Calculated properties

According to ωB97X-D3(BJ), gaseous HfF4(NHMe2)⁻ (doublet, anion of: (dimethylamine)tetrafluorohafnium) (remark: the ion is at best metastable) has a ZPVE of 2.789 eV. At the r2SCAN+rVV10 level, one oxygen atom on defect-free free-standing single-layer hexagonal BN (remark: bonds of the sheet break open; the atom probably desorbs more easily than it passes) shows a zero-point correction to the barrier to pass through the sheet from where it lands of 0.01 eV. According to transition-state theory on HSE06-D3(BJ)//r2SCAN+rVV10, the reaction O-SiH2(NHtBu)* + H2O → O-SiH2(OH)* + tBuNH2 (co-reactant's ligand exchange; following O-H* + SiH2(NHtBu)2 → O-SiH2(NHtBu)* + tBuNH2; the grafted Si is bonded to one O of the surface) on amorphous SiO2 with 4.1×10¹⁴ OH/cm² (1.45 nm² cell) (remark: r2SCAN+rVV10 missed its lab check on barriers; a higher saddle may lie on the way; one patch of a glass that a learned potential made) has a log10 of the surface reaction rate constant in s⁻¹, starting from the adsorbed state, at 300 °C of 11.0 and a log10 of the surface reaction rate constant in s⁻¹, starting from the adsorbed state, at 400 °C of 11.3. At the DD-RSH-CAM level, the Sb_Ti defect in cubic strontium titanate (remark: this method missed its lab check) shows a (0/+) level relative to the valence band maximum of 4.01 eV and a (0/+) level's depth below the conduction band minimum of 0.26 eV. At the RPBE//r2SCAN+rVV10 level, the reaction Hf* + 4 Htfac(g) → Hf vacancy holding 4 H + Hf(tfac)4(g) (tfac = trifluoroacetylacetonate) at a top Hf atom (originally bonded to 5 O) on uncovered amorphous HfO2 surface (1.19 nm² cell) (remark: r2SCAN+rVV10 missed its lab check on which materials etch; one patch of a glass that a learned potential made) shows an overall energy of reaction per atom etched of -2.16 eV. At the DFT (LDA) level, Al,Sc-codoped polar orthorhombic (Pca2_1) ZrO2 with Al on 3.12% and Sc on 3.12% of the cation sites and compensating vacancies on 1.56% of the O sites (stress-free, one quasi-random Zr30AlScO63 cell, single domain, axis 1 the long one and 3 along the polarization as counted from fluorite) (remark: not checked against measurements) shows a piezoelectric modulus d33 of -2.9 pm/V, a piezoelectric modulus d31 of 0.2 pm/V, a piezoelectric modulus d32 of -3.0 pm/V, a piezoelectric modulus d15 of -1.9 pm/V, a piezoelectric modulus d24 of 12.3 pm/V and an effective thin-film piezoelectric constant d33,f, clamped in plane, along c of -3.92 pm/V. At the DFT-r2SCAN level, a vacancy of Ge next to interstitial F in diamond-cubic Ge in Fd-3m (net spin 2 μB at charge -1 and 1 μB at charge -2) (remark: the spin is unsure; a lower electronic state was found; such values missed their lab check) shows a photoluminescence linewidth at 0 K for recombination of a valence-band hole with the defect in charge state -2 of 0.05 eV. According to DFT-r2SCAN, an O atom (bonded to 3 In; to 4 In without the defect; 3.07 Å from the defect) at an O vacancy holding two H (charge +2; as one H on metal and a hydroxyl; the missing O was bonded to 3 In; nearest metals In at 1.8 Å, In at 2.2 Å, In at 2.3 Å, In at 3.7 Å and In at 3.7 Å) in amorphous In-Ga-O with In:Ga = 3:1 (remark: not checked against measurements; a learned potential made the glass; without the cell's charged background, about 0.2 eV higher per unit of positive charge; with the core hole its sign may differ) has an initial-state contribution to the O 1s binding energy shift from the average over O atoms in the defect-free film of -0.28 eV and an initial-state ΔBE(O 1s) vs. the same atom without the defect of 0.02 eV. According to HSE06 + Boltzmann transport with a constant mean free path, α-ThSi2-type strontium disilicide (r2SCAN structure) (remark: the same calculation in r2SCAN missed its lab check) has an apparent Hall density at T = 295 K based on the magnitude of the average RH of 5.80 ×10²² cm⁻³ and a Hall-effect mobility at 295 K per nm of carrier mean free path of 0.438 cm2/V·s. At the DFT-HSE06 level, substitutional defect Ga_W in an unsupported 2H-WS2 sheet one monolayer thick (remark: a charge is only barely stable; such values missed their lab check) shows a (0/+) level relative to the valence band maximum of 0.09 eV, a (0/+) level's depth below the conduction band minimum of 2.27 eV, a (+1/0) transition level referenced to vacuum of -6.02 eV, a (2-/-) level relative to the valence band maximum of 2.28 eV, a (2-/-) level's depth below the conduction band minimum of 0.08 eV and a (-1/-2) transition level referenced to vacuum of -3.83 eV. At the PBEsol + Landauer transport level, Al substituting for Cu at the (211) twin boundary in θ-CuAl2 (2.71 solute atoms per nm²) (remark: the same calculation in r2SCAN missed its lab check on pure metals' clean boundaries; may include another fault beside the boundary; may not be converged) shows a solute-induced increase in specific grain boundary resistance of 0.056 fΩ m², a resistance-area product of 0.923 fΩ m², a mean electron reflectivity of 47.7 % and an area-normalised Landauer conductance, G/A of 0.5166 ×10¹⁵ S/m². At the PBEsol + transition-state theory with r2SCAN vibrations level, HfSi (hafnium monosilicide) in Pnma (0.2 at.% excess Hf) (remark: the same calculation in r2SCAN missed its lab check on diffusion in compounds; a lower path may exist) shows a diffusion activation energy Q of Si in the c direction at 300 °C (net atomic transport, not tracer) of 3.54 eV, a log10 D_Si (cm²/s) at 100 °C, ∥ c, net transport, not tracer of -50.6, a log10 D_Si (cm²/s) at 300 °C, ∥ c, net transport, not tracer of -33.9 and a log10 D_Si (cm²/s) at 400 °C, ∥ c, net transport, not tracer of -29.3.